DFT results

Calculations on Cs19InAs4S16F8 (space group Amm2) with r2SCAN yield a D_calc of 3.51 g/cm³, an E_compound − E_competing phases of 96 meV per atom and a cohesive energy of 3.26 eV/atom.
With r2SCAN+U, we obtain for Mg2NiMnO4 (space group #123) a D_calc of 4.84 g/cm³ and an E_compound − E_competing phases of 39 meV per atom.
Calculations on ScCo16Si15 (space group R3) with r2SCAN yield a D_calc of 6.76 g/cm³, an E_compound − E_competing phases of 54 meV per atom, a cohesive energy of 5.13 eV/atom and a DOS at E_F of 0.20 per eV per atom.
Calculations on Mo4SbTe7 (space group C2/m) with r2SCAN+rVV10 yield a D_calc of 7.72 g/cm³, an E_compound − E_competing phases of 65 meV per atom, a cohesive energy of 3.87 eV/atom and a DOS at E_F of 0.27 per eV per atom.
Calculations on Zr6Ni7Ga16 (space group #225) with r2SCAN yield a D_calc of 7.76 g/cm³, an E_compound − E_competing phases of 80 meV per atom, a cohesive energy of 4.37 eV/atom and a DOS at E_F of 0.36 per eV per atom.
With r2SCAN+rVV10, we obtain for ordered CsTaTe1.5Se1.5 (space group #5) a D_calc of 6.24 g/cm³, a cohesive energy of 4.34 eV/atom and a DOS at E_F of 0.223 per eV per atom.
With PBEsol, we obtain for Ti2Te3 (space group Cm) a D_calc of 6.67 g/cm³, an E_compound − E_competing phases of 16 meV per atom and a DOS at E_F of 0.67 per eV per atom.
With PBEsol, we obtain for Ag2Ge13O24 (space group P21/c) a D_calc of 6.27 g/cm³, an E_compound − E_competing phases of 30 meV per atom and a DOS at E_F of 0.01 per eV per atom.
Calculations on K8Tl3MgTaO3F12 (space group #107) with r2SCAN yield a D_calc of 4.65 g/cm³, an E_compound − E_competing phases of 36 meV per atom and a cohesive energy of 4.28 eV/atom.
Calculations on Ta3C2 (space group #148) with r2SCAN yield a D_calc of 14.75 g/cm³, an E_compound − E_competing phases of 89 meV per atom, a cohesive energy of 8.40 eV/atom and a DOS at E_F of 0.39 per eV per atom.
With r2SCAN, we obtain for Tb2Tc3Ga (space group #194) a D_calc of 10.28 g/cm³, an E_compound − E_competing phases of 11 meV per atom and a DOS at E_F of 0.63 per eV per atom.
With r2SCAN+rVV10, we obtain for Li4ZnGe2Te3S4 (space group #9) a D_calc of 3.76 g/cm³, an E_compound − E_competing phases of 29 meV per atom and a cohesive energy of 3.41 eV/atom.
Calculations on Y2TiN2Se2 (space group #142) with r2SCAN yield a D_calc of 5.62 g/cm³ and a cohesive energy of 5.90 eV/atom.
With r2SCAN, we obtain for Ta2SiC (space group #194) a D_calc of 12.17 g/cm³, an E_compound − E_competing phases of 68 meV per atom, a cohesive energy of 7.62 eV/atom and a DOS at E_F of 0.28 per eV per atom.
Calculations on Ni4Re2O11 (space group P321) with r2SCAN+U+rVV10 yield a D_calc of 5.98 g/cm³ and an E_compound − E_competing phases of 108 meV per atom.
With PBEsol, we obtain for Y6PtCu23Zn6 (space group #156) a D_calc of 8.30 g/cm³, an E_compound − E_competing phases of 14 meV per atom and a DOS at E_F of 0.52 per eV per atom.
Calculations on ordered Mg0.75Cd0.25Te0.25Se0.75 (space group #8) with r2SCAN+rVV10 yield a D_calc of 4.05 g/cm³, an E_compound − E_competing phases of 66 meV per atom and a cohesive energy of 3.33 eV/atom.
Calculations on CuReO4 (space group P3121) with r2SCAN yield a D_calc of 5.15 g/cm³, an E_compound − E_competing phases of 26 meV per atom and a cohesive energy of 5.16 eV/atom. Experiment gives CuReO4 (phase not stated) a density of 5.7 g/cm³.
Calculations on HfCo2Si2 (space group Pbcm) with r2SCAN yield a D_calc of 9.16 g/cm³, an E_compound − E_competing phases of 85 meV per atom, a cohesive energy of 5.63 eV/atom and a DOS at E_F of 0.53 per eV per atom.
Calculations on NiAlCrO4 (space group #74) with r2SCAN+U yield a D_calc of 4.92 g/cm³ and an E_compound − E_competing phases of 4 meV per atom.
Calculations on Ca4CdO5 (space group #12) with r2SCAN yield a D_calc of 4.31 g/cm³, an E_compound − E_competing phases of 1 meV per atom and a cohesive energy of 5.20 eV/atom.
Calculations on NaTi5O4 (space group #186) with r2SCAN+rVV10 yield a D_calc of 4.78 g/cm³, an E_compound − E_competing phases of 27 meV per atom, a cohesive energy of 6.02 eV/atom and a DOS at E_F of 0.21 per eV per atom.
With r2SCAN, we obtain for K2CeO3 (space group C2/m) a D_calc of 4.20 g/cm³, an E_compound − E_competing phases of -122 meV per atom and a cohesive energy of 5.01 eV/atom.
With r2SCAN, we obtain for Fe8Ga (space group #148) a D_calc of 8.00 g/cm³, an E_compound − E_competing phases of -3 meV per atom, a cohesive energy of 4.52 eV/atom and a DOS at E_F of 0.50 per eV per atom.
Calculations on Zn15Ni13Mn2O30(OH)2 (space group Cm) with r2SCAN+U yield a D_calc of 6.47 g/cm³ and an E_compound − E_competing phases of 83 meV per atom.
Calculations on KTa3MoSi8N16 (space group #187) with r2SCAN yield a D_calc of 5.19 g/cm³, an E_compound − E_competing phases of 24 meV per atom and a cohesive energy of 6.18 eV/atom.
With r2SCAN, we obtain for LiInSe2 (space group Fd-3m) a D_calc of 5.37 g/cm³, an E_compound − E_competing phases of 66 meV per atom and a cohesive energy of 3.24 eV/atom. When LiInSe2 (orthorhombic, Pna21) is measured, the density is 4.47 g/cm³.
Calculations on Ti3Si5O16 (space group #1) with r2SCANh yield a D_calc of 3.20 g/cm³.
Calculations on Mo2GaB2 (space group #59) with r2SCAN yield a D_calc of 8.49 g/cm³, an E_compound − E_competing phases of 34 meV per atom, a cohesive energy of 5.67 eV/atom and a DOS at E_F of 0.22 per eV per atom.
With HSE06+D3, we obtain for CsZnSi3As5 (space group #17) a D_calc of 4.74 g/cm³ and an E_compound − E_competing phases of 102 meV per atom.
Calculations on W2Be3Si (space group #166) with r2SCAN yield a D_calc of 10.73 g/cm³, an E_compound − E_competing phases of 44 meV per atom, a cohesive energy of 5.61 eV/atom and a DOS at E_F of 0.32 per eV per atom.
With r2SCAN, we obtain for VFe5CoPd (space group P4/mmm) a D_calc of 8.29 g/cm³, an E_compound − E_competing phases of 57 meV per atom, a cohesive energy of 4.70 eV/atom and a DOS at E_F of 0.47 per eV per atom.